According to WC, Be1 S1 Te1 Zn1 (space group Cm) has a calculated band gap of 1.63 eV.